Calculated properties

Within r²SCAN, Np3Pt2Ga9 (Immm) is found to have a ρ_calc of 10.89 g/cm^3, a decomposition energy (negative if stable) of 45 meV per atom, an E_coh per atom of 4.20 eV per atom and a N(EF) of 0.35 per eV per atom.

Within HSEsol, CsNa3CdTe3 (Pmm2) is found to have a calculated energy band gap of 1.42 eV.

Within r2SCAN+rVV10, BaSbAs (Cmmm) is found to have a formation energy from the elements of -0.94 eV per atom.

Within GGA-PBE, V5Si3B (P6_3/mcm) is found to have an average volume per atom of 12.1 Å³/atom.

Within r2SCAN+U, NaTl2CeI6 (Fm-3m) is found to have a ρ_calc of 4.78 g/cm^3 and a decomposition energy (negative if stable) of 109 meV per atom.

Within HSE, CsPb2InO6 (C2/m) is found to have a calculated energy band gap of 2.86 eV.

Within r²SCAN, ErMoO4 (P4/nmm) is found to have a ρ_calc of 6.96 g/cm^3 and a decomposition energy (negative if stable) of 168 meV per atom.

LiOsBrF5 (P4/n) was studied in r²SCAN, where its formation energy from the elements equals -2.07 eV per atom.

Within r²SCAN, V4C2N (C2) is found to have an average volume per atom of 9.8 Å³/atom.

MnPtO3 (Pnma) was studied in r2SCAN+rVV10, where its average volume per atom equals 10.6 Å³/atom.

Within r2SCAN+D4, SCl3 (C2/m) is found to have a ρ_calc of 2.15 g/cm^3 and a decomposition energy (negative if stable) of 69 meV per atom.

Hg2Ti4N3 (P-3m1) was studied in r²SCAN, where its ρ_calc equals 9.16 g/cm^3, its decomposition energy (negative if stable) equals 44 meV per atom, its E_coh per atom equals 5.12 eV per atom and its N(EF) equals 0.53 per eV per atom.